Simulation summary

PW91 predicts that RuZrN2 (P-6m2) has a N(E) within ~0.2 eV of EF of 0.721 states/eV per atom and a Fermi velocity averaged over the Fermi surface of 2.666 10⁵ m/s.

r²SCAN gives ZrReS3Te (P3m1) (-1.2% biaxial strain in the (0001) plane) a N(E) within ~0.2 eV of EF of 0.868 states/eV per atom.

GGA-PBEsol predicts that Ta3Ga (Pm-3n) has a N(E) within ~0.2 eV of EF of 1.405 states/eV per atom.

r2SCAN+rVV10 predicts that TaZrN2 (P3m1) has a N(E) within ~0.2 eV of EF of 0.677 states/eV per atom and a Fermi velocity averaged over the Fermi surface of 3.012 10⁵ m/s.

PBE+D3(BJ) predicts that SnSbCl (P3m1) (at 6 GPa) (remark: doubtful) has a N(E) within ~0.2 eV of EF of 0.329 states/eV per atom.

DFT-LDA predicts that FeCoSn2 (P21) has a N(E) within ~0.2 eV of EF of 0.771 states/eV per atom, a spin polarisation near the Fermi level of -55.76 % and a highest spin magnetic moment among all atomic sites of 1.396 Bohr magnetons.

GGA-PBEsol predicts that CoIrNi2CuAl5 (Pm) has a N(E) within ~0.2 eV of EF of 0.369 states/eV per atom, a spin polarisation near the Fermi level of -0.11 % and a highest spin magnetic moment among all atomic sites of 0.235 Bohr magnetons.

DFT-LDA gives Os (P63/mmc) (+0.75% biaxial strain in the (0001) plane) a N(E) within ~0.2 eV of EF of 0.584 states/eV per atom and a Fermi velocity averaged over the Fermi surface of 7.888 10⁵ m/s.

RPBE predicts that PtMoCSn (P3m1) (at 12 GPa) has a N(E) within ~0.2 eV of EF of 0.650 states/eV per atom.

r²SCAN predicts that B19 TiPt has a N(E) within ~0.2 eV of EF of 0.871 states/eV per atom and a Fermi velocity averaged over the Fermi surface of 3.701 10⁵ m/s.

GGA-PBE predicts that CoAgAl (I4mm) (remark: doubtful) has a N(E) within ~0.2 eV of EF of 0.490 states/eV per atom.

GGA-PBE gives Ta4VCN4 (Cm) (+3% uniaxial strain along [001]) a N(E) within ~0.2 eV of EF of 0.394 states/eV per atom, an energy difference ΔE with respect to the unstrained lattice of 12.83 meV/atom and a uniaxial stress σ (positive in tension) of 12.96 GPa.

rev-vdW-DF2 predicts that VReSe4 (P-6m2) has a N(E) within ~0.2 eV of EF of 0.763 states/eV per atom, a spin polarisation near the Fermi level of -7.40 % and a highest spin magnetic moment among all atomic sites of 0.545 Bohr magnetons.

DFT-LDA predicts that RuIrCo2 (C2/m) has a N(E) within ~0.2 eV of EF of 1.456 states/eV per atom, a Fermi velocity averaged over the Fermi surface of 3.307 10⁵ m/s, a spin polarisation near the Fermi level of -7.27 % and a highest spin magnetic moment among all atomic sites of 1.235 Bohr magnetons.

GGA-PBE gives B2 MgAu (at 8 GPa) a N(E) within ~0.2 eV of EF of 0.262 states/eV per atom and a Fermi velocity averaged over the Fermi surface of 13.13 10⁵ m/s.

DFT-LDA predicts that nickel oxide (Fm-3m) (+0.75% biaxial strain in the (001) plane) (remark: not the ground state) has a N(E) within ~0.2 eV of EF of 0.960 states/eV per atom, a Fermi velocity averaged over the Fermi surface of 4.098 10⁵ m/s and a highest spin magnetic moment among all atomic sites of 0.002 Bohr magnetons. Measurements on unstrained NiO (Fm-3m) find an ordered moment of 2 μB (for Ni, bulk).

r²SCAN gives AgCu2Ge (F-43m) (at 6 GPa) a N(E) within ~0.2 eV of EF of 0.216 states/eV per atom and a Fermi velocity averaged over the Fermi surface of 10.89 10⁵ m/s.

GGA-PBE gives TaVS5 (Pm) (at 5 GPa) a N(E) within ~0.2 eV of EF of 0.378 states/eV per atom.

GGA-PBEsol gives fcc molybdenum a N(E) within ~0.2 eV of EF of 1.234 states/eV per atom and a Fermi velocity averaged over the Fermi surface of 5.562 10⁵ m/s.

DFT-LDA predicts that Sn2Ge5Si (R3m) has a N(E) within ~0.2 eV of EF of 0.029 states/eV per atom.

GGA-PBEsol predicts that delta-Ni2Al3 (P-3m1) has a N(E) within ~0.2 eV of EF of 0.271 states/eV per atom, a Drude plasma energy ħω_p averaged over directions of 5.399 eV, an in-plane Drude plasma frequency of 5.779 eV, a c-axis unscreened plasma energy of 4.546 eV, a directionally averaged resistivity–mean free path product of 13.31 10⁻¹⁶ Ω m² and an in-plane ρ0 × λ (⊥ c) of 11.70 10⁻¹⁶ Ω m².

rev-vdW-DF2 predicts that Cu2ZnSnSe4 (P4mm) has a N(E) within ~0.2 eV of EF of 0.486 states/eV per atom.

GGA-PBEsol predicts that CoAl7 (P2/m) (+3% biaxial strain in the (001) plane) has a N(E) within ~0.2 eV of EF of 0.459 states/eV per atom, an energy difference ΔE with respect to the unstrained lattice of 11.18 meV/atom and a mean in-plane stress σ∥ (positive = tensile) of 3.813 GPa.

WC predicts that AuAlTeSe (P4/nmm) has a N(E) within ~0.2 eV of EF of 0.257 states/eV per atom.